* Cs₂CaMgI₂Br₄ in I4/mmm: HSE06 hybrid DFT (remark: doubtful: it includes the strain energy of another functional's geometry) formation energy -1.9 eV/atom
* GeP in R3m: r²SCAN+D3(BJ) formation energy 0.0 eV/atom; vs expt.: GeP (C2/m): formation enthalpy = -21 kJ/mol, or -0.109 eV/atom (298.15 K)
* V2Ir3 in I4/mmm: PET-OMat-S (machine-learned potential) formation energy -0.3 eV/atom
* Nb₃Al₅ in Cmmm: GGA-PBEsol formation energy -0.3 eV/atom
* MgSi in P2₁/m: HSE06 hybrid DFT (remark: doubtful: it includes the strain energy of another functional's geometry) formation energy 0.0 eV/atom
* Hf2TiGeC4 in P3m1: GGA-PBEsol formation energy 0.0 eV/atom
* Zr₄CN₃ in P2/m: GGA-PBEsol formation energy -1.6 eV/atom
* AgGeSb in P6₃mc: r²SCAN-L formation energy 0.2 eV/atom